First-principles data

compound; space group; case; theory; result; experimental value
SnSO4; Pnma; -; r2SCAN+rVV10; formation energy -1.52 eV per atom; formation enthalpy = -887 kJ/mol (298.15 K)
triclinic IrNb9Se20; No. 2; -; r2SCAN+rVV10; magnetization M 0.00 μB per atom; -
Pd8Pt7TaF48; P-1; -; r2SCAN0; average volume per atom 13.4 Å^3/atom; -
tetragonal MgCoO2; No. 123; -; r2SCAN+U+rVV10; bulk modulus 184 GPa; -
Nb2GeC MAX phase; P63/mmc; -; DFT (PBEsol); "density ρ 7.99 g/cm3; formation energy with respect to competing phases -10 meV per atom; DOS at the Fermi level 0.41 per eV per atom"; density = 7.7 g/cm³ (theoretical density from lattice parameters)
monoclinic Zn3Mo2O9; No. 11; -; HSE06 hybrid DFT; computed electronic band gap 4.44 eV; -
Hf2AlN MAX phase; No. 194; -; r2SCANh; "density ρ 10.60 g/cm3; formation energy with respect to competing phases 38 meV per atom"; -
monoclinic KRe2O4F7; No. 13; -; r2SCAN+rVV10; average volume per atom 13.7 Å^3/atom; -
orthorhombic Mn3RuAl4; No. 51; -; r2SCAN meta-GGA; "shear modulus μ 78 GPa; Young's modulus (Y) 187 GPa"; -
monoclinic As16S17; No. 3; -; r2SCAN+rVV10; formation energy -0.14 eV per atom; -
rhombohedral ordered Ba1.5Sr0.5ZnWO6; No. 160; -; r2SCAN+rVV10; "shear modulus μ 69 GPa; Young's modulus (Y) 179 GPa"; -
trigonal In2Al4O9; No. 165; Sc_i; r2SCAN meta-GGA; "lattice volume expansion due to a single scandium interstitial 61.0 Å3; total magnetic moment of the cell with one extra Sc atom relative to the pristine cell 0.00 μB"; -
tetragonal LaYBi; No. 139; -; r2SCAN meta-GGA; formation energy -0.85 eV per atom; -
BiIn2Te3; P-3m1; (01-12) surface; r2SCAN meta-GGA; r2SCAN energy change on adsorption of H2O without dissociation -0.44 eV; -
orthorhombic Sr2BiFeS5; No. 62; -; r2SCAN+rVV10; average volume per atom 24.1 Å^3/atom; -
FeCu3Al6; P3m1; -; r2SCAN, from the Fermi surface; average plasma frequency 3.50 eV; -